When polar orthorhombic (Pca21) Hf0.5Zr0.5O2 with Gd on 6.25% of the cation sites and compensating vacancies on 1.56% of the O sites ((001) film at +2% biaxial strain, one quasi-random Hf15Zr15Gd2O63 cell, single domain, axis 1 the long one and 3 along the polarization as counted from fluorite) is calculated with DFT (PBEsol) (remark: not checked against measurements), the out-of-plane d$_{33}$,f of a substrate-clamped film is -6.06 pm/V.
When the reaction Co(tmeda)Cl2* → Co(tmeda)Cl* + Cl* on Co/Si-terminated CoSi(100) (tmeda: tetramethylethylenediamine) is calculated with r2SCAN+rVV10//rev-vdW-DF2 (remark: the same calculation in rev-vdW-DF2 missed its lab check; the energy of spin polarization is rev-vdW-DF2's; the slab's lower magnetic state isn't used; the top lies below the separated reactants or products), the activation barrier relative to the adsorbed reactant is 0.18 eV.
We ran DFT (PBEsol) on LiNbO3 in R3c (LiNbO3-type structure, in tension along [2-1-13], other stresses relaxed) and found that its true stress at 1% tensile strain is 1.74 GPa, its true stress at 2.5% tensile strain is 4.16 GPa, its true stress at 5% tensile strain is 7.51 GPa, its true stress at 6.2% tensile strain is 8.74 GPa, its true stress at 7.5% tensile strain is 9.50 GPa and its true stress at 8.7% tensile strain is 9.80 GPa.
When B and Gd co-doped wurtzite AlN (16.7% and 16.7% of cation sites, respectively) (zero external stress, random alloy modelled by one Al$_{32}$B$_8$Gd$_8$N$_{48}$ SQS, no domain walls) is calculated with DFT (r2SCAN) (remark: not checked against measurements), the piezoelectric coefficient e$_{33}$ is 1.49 C m⁻², the piezoelectric coefficient e$_{31}$ is -0.43 C m⁻², the piezoelectric coefficient e$_{15}$ is -0.38 C m⁻² and the effective thin-film piezoelectric coefficient e$_{31}$,f is -1.03 C m⁻².
When an extra Co atom in amorphous HfO2 (mean over cells' lowest sites) is calculated with r2SCAN+rVV10 on r2SCAN geometries (remark: not checked against measurements; a learned potential made the glass), the transition level ε(+3/+2) measured from the VBM is 0.97 eV, the transition level ε(+2/+1) measured from the VBM is 2.48 eV, the transition level ε(+1/0) measured from the VBM is 3.31 eV and the transition level ε(0/-1) measured from the VBM is 3.47 eV.
When H_i defect in amorphous In-Ga-Zn oxide, cation ratio In:Ga:Zn = 1:3:6 (structure 7, 154 atoms per cell, E$_F$ = E$_C$, μ = ½E(H$_2$)) is calculated with hybrid DFT (HSE06) (remark: a learned potential made the glass; not checked against measurements), the E$_{form}$ (q = +1, most stable site) is -0.56 eV and the formation energy at the energetically preferred site for net charge -1, taking only the hydride form for the -1 state is 0.14 eV.
We ran TASK on interstitial H near the a-Al$_2$O$_3$/a-InGa$_3$Zn$_2$O$_8$ interface (0.6 Å inside a-Al$_2$O$_3$ from interface 1, O coordination number 1 (q = +1) and 2 (q = -1)) (remark: one site in one model; a metastable level in HSE06; the H stays a proton, with its electrons on the stack's own atoms; the same calculation in HSE06 missed its lab check) and found that its thermodynamic charge-state transition energy (0/-1) measured from the valence band top of amorphous InGa$_3$Zn$_2$O$_8$ is 1.33 eV.
When dichlorobis(cyclopentadienyl)hafnium adsorbed on bare Cu(111) slab (surface cell area 0.88 nm²) is calculated with r2SCAN+rVV10, the shortest chlorine–copper distance, from the molecule to the surface is 2.51 Å and the net Bader charge of the adsorbed molecule is -0.02 e.
When an ordered monolayer of the aminosilane C16H21NSi (O-H* + R-SiMe2(NMe2) → O-SiMe2R* + HNMe2, R = biphenyl-4-yl) on hydroxylated α-Al2O3(0001), with 15.3 bridging OH per nm² (2.04 molecules per nm², 2 per cell) is calculated with r2SCAN+rVV10 on rev-vdW-DF2 geometries (remark: not checked against measurements), the reaction energy per molecule relative to the uncoated surface and gas-phase molecules (negative = favorable) is -0.98 eV.
When Mo on Ti's site in TiTaN2 in I41/amd (an ordered alloy) is calculated with DFT (r2SCAN), the Bader charge on Mo is 1.19 e, the Mo magnetic moment is 0.0 μ_B, the relaxation volume ΔV$_{rel}$ is 3.1 Å3, the minimum Mo-N distance is 2.18 Å and the minimum Mo-Ta distance is 2.76 Å.
When an isolated neutral Mg–Re atom pair (most stable electronic state found) is calculated with scalar-relativistic r2SCAN, the highest occupied one-electron energy level at an internuclear separation of 2 Å is -3.53 eV, the highest occupied one-electron energy level at an internuclear separation of 2.2 Å is -4.08 eV, the highest occupied one-electron energy level at an internuclear separation of 2.4 Å is -3.72 eV and the highest occupied one-electron energy level at an internuclear separation of 2.6 Å is -3.43 eV.
We ran DFT (r2SCAN) on a Ga atom (neighbours O at 1.84, 1.88 and 1.89 Å; nearest metal Ga at 3.17 Å; 1.64 Å from the defect) with the most spin in its sphere at an O vacancy (charge +1; the missing O was bonded to 3 Ga; nearest metals Ga at 1.6 Å, Ga at 2.3 Å, Ga at 2.5 Å, Ga at 2.9 Å and Ga at 3.3 Å) in amorphous Ga-Zn-O with Ga:Zn = 5:1 (remark: not checked against measurements; a learned potential made the glass; it may ionize in a larger cell; this method's Ga and In couplings were 30 to 70% too small in two measured radicals; the isotropic part lacks core polarization; this form is never the stable one in HSE06) and found that its ⁶⁹Ga Fermi-contact hyperfine constant is 2916 MHz, its ⁶⁹Ga principal HFCC (smallest in magnitude) is 2843 MHz, its principal ⁶⁹Ga hyperfine coupling constant of intermediate magnitude is 2844 MHz and its ⁶⁹Ga hyperfine coupling A$_{zz}$ (largest-magnitude principal value) is 3061 MHz.
We ran r2SCAN-D4//ωB97X-D3(BJ) on ion-pair production in the gas phase (e + NbFCl$_2$ → NbCl$_2$⁺ + F⁻ + e) (remark: not checked against measurements) and found that its 0 K thermochemical threshold energy is 10.60 eV.
When the reaction SiH4(g) + H* → SiH3* + H2(g) (exchange with a surface group; the molecule's Si atom gives one of its own H atoms to the leaving group, and takes the surface's) at a surface Ge atom on Ge(110) surface with H termination (1.36 nm² supercell) is calculated with r2SCAN+rVV10 (remark: not checked against measurements; a lower path may exist), the transition-state energy relative to the adsorbed state is 2.33 eV, the saddle-point energy relative to the separated reactants is 2.21 eV, the E$_a$,rev (from adsorbed products) is 2.47 eV and the overall reaction barrier, maximum energy rise from any state to a subsequent state, including product desorption is 2.33 eV.
When one Ta atom on a freestanding ML h-BN membrane with a single B-site vacancy (V_B) is calculated with r2SCAN+rVV10 (remark: this method missed its lab check), the maximum binding energy over all sites, relative to the free atom (positive = bound) is 11.85 eV, the transition-state energy for penetration relative to the free atom is -10.63 eV, the energy relative to bulk Ta at its deepest site is -3.55 eV, the E$_{TS}$ for penetration vs. bulk Ta is -2.33 eV, the energy of the lowest-energy site referenced to the adatom on the pristine sheet is -11.05 eV and the energy difference between the penetration transition state and an adatom on the pristine sheet, positive if the transition state is higher is -9.83 eV.
We ran DFT (r2SCAN) on Sr2Cu6P5 in I4/mmm (r2SCAN structure) and found that its resistivity–mean free path product for transport along a, constant-λ approximation is 27.6 ×10⁻¹⁶ Ω m², its resistivity–mean free path product for transport along c, constant-λ approximation is 39.0 ×10⁻¹⁶ Ω m² and its ρ·λ (constant-MFP model, with ρ taken as 3/Tr σ) is 30.6 ×10⁻¹⁶ Ω m².
We ran hybrid DFT (HSE06) on $\mathrm{Tc_{i}}$ in silicon (charge 0, spin 1/2, about D2d symmetry, nucleus: Tc with 10 Si at 2.43 to 2.74 Å, part of the defect and with the most spin) (remark: transition-metal guests' couplings missed their lab check; sensitive to the k-mesh; the orbital term is left out, and may be large) and found that its smallest-magnitude principal component of the technetium-99 hyperfine interaction is -123 MHz, its ⁹⁹Tc principal hyperfine coupling constant of intermediate magnitude is -123 MHz, its ⁹⁹Tc hyperfine A-tensor eigenvalue with the largest absolute value is -313 MHz and its core-polarisation contribution to the ⁹⁹Tc Fermi contact term is -43.5 MHz.
We ran ωB97M-V/SMD//B3LYP-D4 on the NH$_3$-promoted aqueous-phase hydrolysis of the Si-O linkage in the Si(OSiH$_3$)$_2$F-OSiH$_3$ cluster representing SiO$_2$ (3 additional explicit water molecules, 1 M etchant, associative pathway, not the lowest path found) (remark: this method missed its lab check) and found that its largest free energy barrier at 25 °C measured from the reactants or any preceding minimum is 55.7 kJ mol⁻¹.
When the gas-phase reaction Si(CH3)3(OCH(CH2N(CH3)2)(CH3)) → CH3CHCHN(CH3)CH3 + Si(CH3)3(OH) is calculated with r2SCAN+rVV10//PBE0-D3(BJ) (remark: the same calculation in ωB97M-V missed its lab check on main-group barriers), the transition-state enthalpy relative to reactants at 298 K, one step is 239.0 kJ mol⁻¹.
We ran HSE06 on r2SCAN geometries on a Ga atom (bonded to 4 O at 1.83 to 1.93 Å) in amorphous InGaZnO4 (defect-free, quenched sample 8) (remark: such values missed their lab check; a learned potential made the glass) and found that its quadrupole interaction constant C_Q of the ⁷¹Ga nucleus is 22.3 MHz.
When the formation of Si(CH$_3$)(ONH$_2$)(OSiH$_3$)$_2$ and SiH$_3$(OH) from Si(CH$_3$)(OSiH$_3$)$_3$ and NH$_2$OH in aqueous solution (1 M undissociated species in pure water, implicit solvent only) is calculated with ωB97M-V/C-PCM//B3LYP-D4 (remark: checked against only a few measurements), the ΔG at 25 °C is 20.2 kJ mol⁻¹.
We ran a collision-limit estimate on r2SCAN-D4//PBE0-D3(BJ) on the gas-phase reaction Ga(EtCp)3 → Ga(EtCp)2 + EtCp (remark: not checked against measurements) and found that its common logarithm of an upper bound on the high-pressure-limit rate constant in s⁻¹ at 200 °C is -4.7, its common logarithm of an upper bound on the high-pressure-limit rate constant in s⁻¹ at 300 °C is -0.1 and its common logarithm of an upper bound on the high-pressure-limit rate constant in s⁻¹ at 400 °C is 3.2.
We ran optB88-vdW//rev-vdW-DF2 on the reaction Ni(CO)4* → Ni(CO)3* + CO* on Ni/Si-terminated NiSi(111) precovered with 2.6 H per nm² (supercell area of 1.16 nm²) (remark: the same calculation in rev-vdW-DF2 missed its lab check on clean surfaces' barriers; only an estimate, as no saddle converged) and found that its energy of the activated complex relative to the reactant in the gas phase is -0.80 eV.
When an isolated neutral Na–Zn atom pair (most stable electronic state found, E = 0 for the dissociated atoms) is calculated with scalar-relativistic PBE0 (remark: not checked against measurements), the interaction energy at a separation of 1.6 Å is 5.931 eV, the interaction energy at a separation of 1.8 Å is 3.277 eV, the interaction energy at a separation of 2 Å is 1.774 eV, the interaction energy at a separation of 2.2 Å is 0.901 eV, the interaction energy at a separation of 2.4 Å is 0.399 eV and the interaction energy at a separation of 2.6 Å is 0.122 eV.